First-principles data

LAK on r2SCAN geometries predicts that an In atom (neighbours O at 2.02, 2.06, 2.06 and 2.11 Å; nearest metal Zn at 3.26 Å; 4.72 Å from the defect) at an O vacancy holding one H (charge 0; as H on metal; the missing O was bonded to 2 In and 1 Ga; nearest metals Ga at 1.8 Å, In at 2.2 Å, In at 2.4 Å, Ga at 3.3 Å and Zn at 3.3 Å) in low-density amorphous structure of InGaZnO4 at 4.75 grams per cubic centimetre (remark: not checked against measurements; a learned potential made the glass; it may ionize in a larger cell; the isotropic part lacks core polarization; this form is never the stable one in HSE06) has an isotropic ¹¹⁵In hyperfine coupling of 203 MHz, a principal ¹¹⁵In hyperfine value (smallest in size) of 199 MHz, a principal ¹¹⁵In hyperfine value (middle in size) of 199 MHz and a principal ¹¹⁵In hyperfine value (largest in size) of 211 MHz.

r2SCAN+rVV10 predicts that the band of the rock of SiH2 bonded to Cl and Si (mixed with the motion of the slab's own bonds; Si-Cl stretch of Cl bonded to Si; one mode per cell) at the reacting site after the step SiH2Cl2(g) → SiH2Cl* + Cl* (at two bonded surface atoms (bare Si and bare Si)) on otherwise H-covered Si(110) (1.3 nm² cell) (remark: the product may have lower forms) has a harmonic wavenumber of 491 cm-1.

harmonic transition-state theory on r2SCAN+rVV10//rev-vdW-DF2 predicts that the reaction cyclo[CH(SiCl3)CHCHCHCH]* → cyclo[CH(SiCl2)CHCHCHCH]* + Cl* on Si-terminated TaSi2(10-12) (remark: the same calculation in rev-vdW-DF2 missed its lab check on barriers) has a log10 of the forward rate constant in s⁻¹ (200 °C) of -3.0, a log10 of the forward rate constant in s⁻¹ (300 °C) of -0.2, a log10 of the forward rate constant in s⁻¹ (400 °C) of 1.8, a log10 of the backward rate constant in s⁻¹ (300 °C, per site at unit coverages) of -8.0 and a log10 of the reaction probability per collision from the gas (300 °C) of -6.9.

r2SCAN ΔSCF on r2SCAN+rVV10 geometries gives a surface Cu atom (bonded to 9 Cu, and to Cl of the adsorbate; level with the adsorbate-free surface's top heavy atom; one of 10 alike) beside reacted SnCl4 (split into Cl2Sn (on Cu) and 2 × Cl (on Cu)) on clean Cu(111) surface (areal coverage of 1.14 per square nanometer) (remark: its lab check passed, but had no case like this; other products may be lower) a core-level Cu 2p3/2 binding energy (from the Fermi level, calibrated to one measured line) of 932.62 eV, a core-level Cu 2p3/2 binding-energy shift (relative to the substrate's own line) of -0.19 eV, an initial-state part of the Cu 2p3/2 shift (relative to the substrate's own line) of -0.37 eV and a final-state (screening) part of the Cu 2p3/2 shift (relative to the substrate's own line) of 0.18 eV.